Computed values

formula; symmetry; system; method; result
La2Be3As3P; Amm2, orthorhombic; -; DFT-PBEsol; density of states N(E) averaged over approximately E_F ± 0.4 eV 0.219 states/eV per atom
NiAl; R-3m; Hg substituting for Al, 1 in 16; DFT-PBEsol; density of states N(E) averaged over approximately E_F ± 0.4 eV 0.506 states/eV per atom
TaMoS2Se2; P-6m2; neutral Ta vacancy, under -3% of biaxial strain in the (0001) plane (on the ordered crystal's own axes), 24-atom cell; r2SCAN+rVV10; density of states N(E) averaged over approximately E_F ± 0.4 eV 0.206 states/eV per atom
Sr2TiFeO6; P4/mmm; -; DFT (r2SCAN); "density of states N(E) averaged over approximately E_F ± 0.4 eV 0.099 states/eV per atom; spin polarization near the Fermi level 14.65 %; maximum spin magnetic moment on a single atom 3.010 Bohr magnetons"
GaHf2Sb3; P-4m2, tetragonal; tungsten dopant on a hafnium site, 25% W; DFT-PBEsol; density of states N(E) averaged over approximately E_F ± 0.4 eV 0.367 states/eV per atom
Ge2PbC3; P3m1, trigonal; tin dopant on a germanium site (site 2 of 2), 1 in 8; DFT (r2SCAN); density of states N(E) averaged over approximately E_F ± 0.4 eV 0.141 states/eV per atom
ordered Ba0.5Ca0.5Si2; C2221, orthorhombic; -; DFT-PBEsol; density of states N(E) averaged over approximately E_F ± 0.4 eV 0.234 states/eV per atom
NiHf3Si4; Pm, monoclinic; -; DFT (LDA); density of states N(E) averaged over approximately E_F ± 0.4 eV 0.487 states/eV per atom
SnGe7; Amm2; Tl substituting for Sn, 1 in 4; DFT-PBE; density of states N(E) averaged over approximately E_F ± 0.4 eV 0.138 states/eV per atom
Zr3CN; R3c, rhombohedral; sulfur dopant on a nitrogen site, 1 in 6; DFT-PBEsol; density of states N(E) averaged over approximately E_F ± 0.4 eV 0.590 states/eV per atom
Ta3CN2; R32, rhombohedral; -; revTPSS; density of states N(E) averaged over approximately E_F ± 0.4 eV 0.435 states/eV per atom
C14 Mg2Y; P63/mmc; -; DFT-PBE; density of states N(E) averaged over approximately E_F ± 0.4 eV 1.092 states/eV per atom